{"formula": "interstitial H near the interface of amorphous SiO2 on monolayer MoS2", "case": "5.1 Å into the amorphous SiO2 from interface 2, bonded to 1 O at charge +1, bonded to 1 Si at charge -1", "xc": "HSE06+D3(BJ)", "remark": "one site in one model; its depth differs with its charge; this method missed its lab check", "transition level above valence band of monolayer MoS2 (+1/-1) [eV]": 1.90, "transition level below conduction band of monolayer MoS2 (+1/-1) [eV]": 0.22, "transition level above valence band of amorphous SiO2 (+1/-1) [eV]": 4.64, "transition level below conduction band of amorphous SiO2 (+1/-1) [eV]": 2.83}
{"formula": "an O vacancy near the interface of amorphous Al2O3 on monolayer MoS2", "case": "5.3 Å into the amorphous Al2O3 from interface 2, at a site bonded to 3 Al", "xc": "TASK", "remark": "one site in one model; one charge is only metastable; the same calculation in HSE06 missed its lab check", "transition level above valence band of monolayer MoS2 (+1/0) [eV]": 2.03}
{"formula": "Hf_Mo near the a-HfO2/monolayer MoS2 interface", "case": "3.0 Å into the monolayer MoS2 from interface 2, at a site bonded to 6 S", "xc": "TASK", "remark": "one site in one model", "transition level above valence band of monolayer MoS2 (-1/-2) [eV]": 1.15}